DFT results

Crystal; Space group; System; Method; Remark; Result
α-cristobalite SiO2(101) with 4.9 single silanols per nm²; -; "band of the rock of CH3 bonded to C (mixed with the skeletal bend at C bonded to three C and N; the 4th highest in wavenumber of 4 such; one mode per cell) at the reacting site after the step O-H* + Mo(NtBu)2(NMe2)2 → O-Mo(NtBu)2(NMe2)* + HNMe2, 1.6 nm² cell"; DFT-PBEsol; "not checked against measurements; the product may have lower forms; less sure, as it couples to atoms that were held; rough, from few k-points"; per-cell infrared absorption intensity summed over x and y in the surface plane 3.3 km/mol
wurtzite gallium nitride; P6_3mc; (V_Ga–V_N) defect complex, total spin moment of 1 μB in the +3 charge state and 2 μB in the +2 charge state; DFT-HSE06; "the spin is unsure; may be a broken-symmetry spin state"; "(2+/3+) defect level above the top of the valence band 0.12 eV; (2+/3+) defect level below the bottom of the conduction band 3.09 eV"
interface model of monoclinic HfO2(001) on a-SiO2; -; "Hf atom (bonded to 5 O at 2.05 to 2.23 Å and 1 Si at 2.75 Å; 2.0 Å from the defect's centre; 1.2 Å into the monoclinic HfO2 from the interface) at an O vacancy (charge -1; spin moment 1 μB; 0.5 Å into the monoclinic HfO2 from the interface) in a stack"; HSE06 ΔSCF; "atoms' shifts narrowly missed their lab check; one small model of the interface; the mean of any spin-split line; includes a move of the unpaired electrons, which photoemission may not show; the frozen core made Hf's shifts 21% too large in test molecules"; Hf 4f core-level shift relative to the same atom in the defect-free structure -2.11 eV
low-density amorphous InGaZnO4 (5.53 g/cm³); -; "O atom (bonded to 3 In; 2.01 Å from the defect) at interstitial H (charge -1; as a hydroxyl; nearest metals Zn at 2.4 Å, Zn at 2.6 Å, In at 2.8 Å, Zn at 3.2 Å and In at 3.3 Å)"; DFT-r2SCAN; "such values missed their lab check; a learned potential made the glass; metals trap two of the electrons, and in HSE06 such forms are almost never as stable as charge +1"; "¹⁷O QCC (C_Q) 4.55 MHz; asymmetry parameter η of the electric field gradient tensor 0.86"
NiH; Fm-3m; r2SCAN structure; HSE06 + Boltzmann transport with a constant mean free path; not checked against measurements; "transverse ordinary magnetoresistance Δρ/ρ0 (three-axis mean, B × mean free path = 100 T·nm) 0.033 %; transverse ordinary magnetoresistance Δρ/ρ0 (three-axis mean, B × mean free path = 1000 T·nm) 2.6 %; ordinary (orbital) longitudinal magnetoresistance averaged over three axes at a field–mean-free-path product of 100 T nm 0.077 %; ordinary (orbital) longitudinal magnetoresistance averaged over three axes at a field–mean-free-path product of 1000 T nm 7.0 %"
a-InGaZnO (In:Ga:Zn = 4:2:3); -; "O atom (bonded to 1 In, 1 Ga and 2 Zn; 2.94 Å from the defect) at an O vacancy holding two H (charge +2; as one H on metal and a hydroxyl; the missing O was bonded to 3 In; nearest metals In at 2.0 Å, In at 2.2 Å, In at 2.2 Å, Ga at 3.0 Å and Zn at 3.1 Å)"; HSE06 on r²SCAN geometries; "such values missed their lab check; a learned potential made the glass"; ¹⁷O QCC (C_Q) 3.27 MHz
bare Ru(0001); -; "Cl atom (bonded to Si; one of 4 alike) of intact adsorbed Si2Cl6, coverage 0.99 per nm²"; r²SCAN ΔSCF on r²SCAN+rVV10 geometries; "not checked against measurements; at best metastable, as a reacted form is lower; a charge-transfer final state, so the main line may lie higher"; "BE(Cl 2p3/2) + Φ(adsorbate-free surface) − BE(Cl 2p3/2, Cl bonded to Si in Si2Cl6 gas) -0.91 eV; final-state effect on the Cl 2p3/2 core-electron binding energy shift from Cl bonded to Si in gaseous Si2Cl6, with energy scales aligned by adding the adsorbate-free surface's work function -1.88 eV"
S_Al at the Σ5 (210)[001] STGB of CsCl-type RuAl; -; solute coverage of one atom per 1.19 nm²; DFT-r2SCAN; not checked against measurements; energy change on moving the solute from a substitutional site in bulk RuAl to the most stable segregation site -1.03 eV
gas-phase reaction Cu(hfac)(PMe3) → Cu(hfac) + PMe3; -; hfac: hexafluoroacetylacetonato; a collision-limit estimate on r²SCAN-D4//PBE0-D3(BJ); not checked against measurements; "common logarithm of an upper bound on the high-pressure-limit rate constant in s⁻¹ at 200 °C -6.6; common logarithm of an upper bound on the high-pressure-limit rate constant in s⁻¹ at 300 °C -2.3; common logarithm of an upper bound on the high-pressure-limit rate constant in s⁻¹ at 400 °C 0.7"
fluorinated monoclinic HfO2(-111), with 18.3 F per nm²; -; reaction Hf(Me2amd)* + F* + H(Me2amd)(g) → Hf(Me2amd)2* + HF(g) (Me2amd = N,N'-dimethylacetamidinate) at a top Hf atom (originally bonded to already come out onto the surface, 6.3 Å from its site, and has 6 F), in a rebuilt form of the surface, 1.31 nm² cell; RPBE//r²SCAN+rVV10; "not checked against measurements; includes a rearrangement of the surface; the surface has many rebuilt forms, and lower ones may exist; the surface is metastable, as it has a lower form"; reaction energy of the ligand's uptake 0.05 eV
zinc-blende aluminum phosphide; -; As_i defect; DD-RSH-CAM; the guest may have taken a host atom's site; nearest-neighbor As-P distance (charge state +3) 2.34 Å
gas-phase dissociative ionization e⁻ + Rh(iPr-amd)(CO)2 → Rh(CO)2⁺ + iPr-amd + 2 e⁻; -; iPr-amd: N,N'-diisopropylacetamidinato; r²SCAN-D4//ωB97X-D3(BJ); "not checked against measurements; a ground state's spin is unsure"; thermodynamic energy threshold E_thr at 0 K 11.97 eV
an isolated pair of neutral Cl atoms; -; lowest electronic state found, classical scattering by the repulsive part of the potential, by centre-of-mass energy; scalar-relativistic LDA; not checked against measurements; "momentum-transport cross section for collisions at 100 eV 3.25 Å²; momentum-transport cross section for collisions at 300 eV 1.90 Å²; momentum-transport cross section for collisions at 1000 eV 0.823 Å²; momentum-transport cross section for collisions at 3000 eV 0.355 Å²"
electron-induced loss of a singly charged bromine cation from gas-phase GaCl2Br leaving neutral GaCl2 and 2 free electrons; -; -; CCSD(T)//ωB97X-D3(BJ); not checked against measurements; thermodynamic energy threshold E_thr at 0 K 15.25 eV
the aqueous cleavage of the Si-H bond of Si(OH)-H on an edge of a ten-atom cage cut from silicon and capped with H, as on a (100) face (a cluster model of silicon) by OH⁻; -; 3 further explicit waters, etchant at 1 mol/L, associative path; LC-ωPBE-D3(BJ)/SMD//B3LYP-D4; this method missed its lab check; "Δ‡G at 25 °C (greatest increase from the reactants or any preceding local minimum) 66.1 kJ mol⁻¹; base-10 logarithm of the per-bond Eyring rate in s⁻¹ at 25 °C and an etchant concentration of 1 mol L⁻¹ 1.2"
gaseous CoCl2; -; name: cobalt dichloride; ωB97M-V without VV10//ωB97X-D3(BJ); -; μ_tot 0.00 D
4H-silicon carbide; -; Mg_Si defect, at the k site of Si, total magnetic moment 3 μ_B for q = +1 and 2 μ_B for q = 0; DD-r²SCAN; -; "(0/+) defect level above the top of the valence band 0.45 eV; (0/+) defect level below the bottom of the conduction band 3.05 eV"
Ti(C2H4)F3 adsorbate on Al3Ti(110), Al-terminated; -; -; rev-vdW-DF2; this method missed its lab check; E_form using solid Ti and CH4, HF and H2 gases as references -4.52 eV
(01-12) InF3 surface; -; reaction In* + 3 F* + 3 CH3OH(g) → In vacancy + In(OCH3)3(g) + 3 HF(g) at a top In atom (originally bonded to 6 F), 1.17 nm² surface cell; rev-vdW-DF2//r²SCAN+rVV10; r2SCAN+rVV10 missed its lab check on which materials etch; overall ΔE per removed atom 5.23 eV
the reaction SiI3N(CH3)2* → SiI2N(CH3)2* + I* on Si-terminated TaSi2(10-12); -; -; harmonic transition-state theory on optB88-vdW//rev-vdW-DF2; the same calculation in rev-vdW-DF2 missed its lab check on barriers; "log10 k_fwd (s⁻¹) at 200 °C 10.6; log10 k_fwd (s⁻¹) at 300 °C 10.8; log10 k_fwd (s⁻¹) at 400 °C 11.0; log₁₀ of the surface reaction probability per collision from the gas phase at 300 °C -0.2"
Ge–Ge oxidation by H2O2(aq) in the Ge(GeH3)F2-GeH3 cluster model of Ge; -; stepwise oxidation mechanism, 3 additional explicit waters, etchant concentration 1 mol/L; LC-ωPBE-D3(BJ)/SMD//B3LYP-D4; this method missed its lab check; "ΔGRC relative to isolated reactants (T = 25 °C) 29.0 kJ mol⁻¹; relative Gibbs free energy of TS1 (Ge-O bond forming and 2 H transfers, 25 °C, separated reactants set to zero) 57.5 kJ mol⁻¹; Gibbs free energy change for forming the intermediate adduct from the separated reactants at 25 °C 54.5 kJ mol⁻¹; G_rel of TS2 (Ge–O formation, Ge–Ge and O–O scission, 25 °C, zero at isolated reactants) 140.5 kJ mol⁻¹; Gibbs free energy change from the separated reactants to the product complex at 25 °C -347.7 kJ mol⁻¹"
wurtzite Al0.67Sc0.33N with germanium substituted on 12.5% of cation sites and a compensating cation-vacancy concentration of 4.17% of cation sites; -; zero stress, single Al24Sc16Ge6N48 SQS, homogeneous polarization switching via the nonpolar h-BN-like phase; DFT-r2SCAN; "the same calculation in r2SCAN+rVV10 missed its lab check; real films switch at far lower fields"; "theoretical intrinsic coercivity from the steepest slope of the polarization-reversal path, forward 16.6 MV/cm; backward intrinsic coercive field (maximum-slope estimate from the switching path) 16.2 MV/cm"
one Ne atom on free-standing monolayer 1H-WS2 with one S vacancy in the upper face; -; -; transition-state theory on RPBE-D3(0) on r²SCAN+rVV10 geometries; "not checked against measurements; rough, by a factor of ten or more; no tunnelling"; "log10 of the permeation rate per pore in s⁻¹ from the gas at 1 bar and 25 °C -157.5; log10 of the permeation rate per pore in s⁻¹ from the gas at 1 bar and 400 °C -66.5"
the gas-phase dissociation Al(OH2)⁻ (rearranged) → Al⁻ + H2O; -; -; ωB97M-V//ωB97X-D3(BJ); not checked against measurements; dissociation energy D_0 2.79 eV
amorphous In-Ga oxide (In:Ga = 1:1); -; mean spectrum of 8 random O atoms, defect-free, quenched sample 4, 1 eV broadening, energy scale calibrated to ZnO's measured peak; r²SCAN with a full core hole; "not checked against measurements; a learned potential made the glass"; "O K-edge XAS peak cross-section (1st of 2 peaks) 0.89 Mb; σ_peak (O K-edge, 2nd of 2 peaks) 0.85 Mb"
Rh(acac)3–HI–H2 thermal ALD process for Rh on Rh(111); -; doses: 10 Pa for 2 s then 100 Pa for 10 s then 100 Pa for 10 s, with 5 s purges, acac: acetylacetonate; a mean-field microkinetic model on RPBE//rev-vdW-DF2 (worse than guessing on published processes); "this model missed its lab check; the model has no sink for the precursor's carbon, so any that stays limits growth; no growth of Rh; that may be false, as this functional puts deposition too far uphill"; "net Rh GPC at 100 °C 0.00 atoms/nm²; net Rh GPC at 200 °C 0.00 atoms/nm²; net Rh GPC at 300 °C 0.00 atoms/nm²; net Rh GPC at 400 °C 0.00 atoms/nm²"
indium; I4/mmm; (001) cleavage, body-centred tetragonal structure, cut between atomic planes 2.52 Å apart; DFT-r2SCAN; "not checked against measurements; in r2SCAN the structure is unstable, or nearly so, even before it's strained"; "Griffith work of fracture after relaxation in a 1×1 in-plane cell (both fracture surfaces together) 0.715 J m⁻²; ideal work of separation W_sep to create two unrelaxed surfaces 0.714 J m⁻²; critical cleavage stress σc for rigid separation 3.69 GPa; separation δ at maximum traction 0.6 Å; ideal work of separation per severed bond (no relaxation) 0.12 eV"
clean silicon (001) 2×1 surface with SB steps of the rebonded type; -; reaction SiH3CH3(g) → SiH2CH3* + H* (dissociative adsorption) at the two atoms of the upper terrace's last dimer (bare Si and bare Si), 4.73 nm² surface cell; rev-vdW-DF2//r²SCAN+rVV10; "r2SCAN+rVV10 missed its lab check on barriers; a structure isn't fully relaxed; the steps were kept buckled, though a level form with spins is lower in some methods"; "Ea (relative to the adsorbed state) 0.27 eV; max(Ej − Ei) over all states i and later states j of the reaction path 0.27 eV"
gas-phase dissociative electron attachment e⁻ + Cu(dmap) → Cu⁻ + dmap; -; dmap: 1-dimethylamino-2-propoxo; PBE0-D3(BJ)//ωB97X-D3(BJ); not checked against measurements; thermodynamic energy threshold E_thr at 0 K 1.69 eV
post-reaction complex of the ligand exchange MoOF4 + BH3 → MoH(O)F3 + BH2F in the gas phase; -; spin multiplicity 1; ωB97X-D3(BJ); -; "B-F bond distance (bond that forms during the reaction) 1.44 Å; Mayer bond order of the B–F bond formed in the reaction 0.79"
rock-salt magnesium oxide; -; B_Mg defect, charge 0, spin 1/2, about C3v symmetry, nucleus: Mg with 6 O at 2.05 to 2.38 Å, 3.89 Å from the atom with the most spin, mean of 3 alike; DD-PBE0 on HSE06 geometries; -; "CQ(²⁵Mg) 7.87 MHz; Voronoi atomic spin population ρ 0.005 electrons"
freestanding ZnO thin film with (11-20) orientation and 10 cation layers derived from the wurtzite structure (P63mc); -; added O coverage of 1 per 29 Å² on each face, bound as peroxide; one-shot HSE06 on r²SCAN+rVV10 orbitals and geometries; "not checked against measurements; the k-mesh can miss a band edge"; Eea relative to the bulk conduction-band edge (mean of both sides) 5.17 eV